Formula & Space group & Method & Mass density [g cm⁻³] & E_hull (compound itself excluded from the hull) [meV per atom] & Energy of cohesion [eV/atom] \\
\hline
RuOF2 & Cmc21 & r2SCAN+rVV10 & 5.50 & 13 & 4.50 \\